## YNi5Zn7 (Imm2)
DFT-r2SCAN results
formation energy per atom: -0.30 eV per atom